r²SCAN with semicore states run on amorphous multicomponent oxide with In, Ga and Zn cations in a mole ratio of 3:2:1, 102 O atoms, quenched, defect-free, sample ID 8 (remark: such values missed their lab check; a learned potential made the glass) finished: average magnitude of the ¹⁷O quadrupole coupling constant C_Q over all O atoms = 3.71 MHz, mean oxygen-17 quadrupolar coupling magnitude C_Q for the 51 atoms with 3 metal nearest neighbours = 4.85 MHz, mean oxygen-17 quadrupolar coupling magnitude C_Q for the 51 atoms with 4 metal nearest neighbours = 2.58 MHz
r²SCAN with semicore states run on amorphous multicomponent oxide with In, Ga and Zn cations in a mole ratio of 2:1:3, 90 O atoms, quenched, defect-free, sample ID 3 (remark: such values missed their lab check; a learned potential made the glass) finished: average magnitude of the ¹⁷O quadrupole coupling constant C_Q over all O atoms = 3.13 MHz, mean oxygen-17 quadrupolar coupling magnitude C_Q for the 32 atoms with 3 metal nearest neighbours = 4.44 MHz, mean oxygen-17 quadrupolar coupling magnitude C_Q for the 57 atoms with 4 metal nearest neighbours = 2.42 MHz
r²SCAN with semicore states run on amorphous multicomponent oxide with In, Ga and Zn cations in a mole ratio of 1:3:2, 96 O atoms, quenched, defect-free, sample ID 6 (remark: such values missed their lab check; a learned potential made the glass) finished: average magnitude of the ¹⁷O quadrupole coupling constant C_Q over all O atoms = 4.15 MHz, mean oxygen-17 quadrupolar coupling magnitude C_Q for the 59 atoms with 3 metal nearest neighbours = 4.92 MHz, mean oxygen-17 quadrupolar coupling magnitude C_Q for the 37 atoms with 4 metal nearest neighbours = 2.91 MHz
r²SCAN with semicore states run on amorphous multicomponent oxide with In, Ga and Zn cations in a mole ratio of 1:1:2, 90 O atoms, quenched, defect-free, sample ID 8 (remark: such values missed their lab check; a learned potential made the glass) finished: average magnitude of the ¹⁷O quadrupole coupling constant C_Q over all O atoms = 3.49 MHz, mean oxygen-17 quadrupolar coupling magnitude C_Q for the 39 atoms with 3 metal nearest neighbours = 4.59 MHz, mean oxygen-17 quadrupolar coupling magnitude C_Q for the 51 atoms with 4 metal nearest neighbours = 2.64 MHz
LAK on r²SCAN geometries run on amorphous In-Ga-Zn oxide (In:Ga:Zn = 10:1:1), 105 O atoms, defect-free, quenched sample 7 (remark: such values missed their lab check; a learned potential made the glass) finished: average magnitude of the ¹⁷O quadrupole coupling constant C_Q over all O atoms = 2.89 MHz, mean oxygen-17 quadrupolar coupling magnitude C_Q for the 42 atoms with 3 metal nearest neighbours = 4.00 MHz, mean oxygen-17 quadrupolar coupling magnitude C_Q for the 62 atoms with 4 metal nearest neighbours = 2.18 MHz
r²SCAN with semicore states run on amorphous multicomponent oxide with In, Ga and Zn cations in a mole ratio of 1:1:4, 84 O atoms, quenched, defect-free, sample ID 5 (remark: such values missed their lab check; a learned potential made the glass) finished: average magnitude of the ¹⁷O quadrupole coupling constant C_Q over all O atoms = 3.19 MHz, mean oxygen-17 quadrupolar coupling magnitude C_Q for the 27 atoms with 3 metal nearest neighbours = 4.50 MHz, mean oxygen-17 quadrupolar coupling magnitude C_Q for the 57 atoms with 4 metal nearest neighbours = 2.57 MHz